Simulation summary

a shorted capacitor of polar (Pca21) Hf0.5Zr0.5O2 (001) between RuAl(110) electrodes, 8 cation planes thick, ordered alloy, CsCl-type RuAl strained to fit the film, abrupt single-domain model, polarization counted from cubic fluorite, with 1/2 H added for each outermost cation at its top interface, polarized away from the top interface, at the interface that the polarization points toward | r2SCAN+rVV10 (remark: not checked against measurements; the film reconstructed here) | areal number density of film Zr to electrode Ru contacts: 8.8 per nm² | minimum Zr(film)–Ru(electrode) interatomic distance d_min: 2.49 angstrom | average Zr(film)–Ru(electrode) contact distance: 3.15 angstrom | areal number density of film Hf to electrode Ru contacts: 7.6 per nm² | minimum Hf(film)–Ru(electrode) interatomic distance d_min: 2.59 angstrom | average Hf(film)–Ru(electrode) contact distance: 3.11 angstrom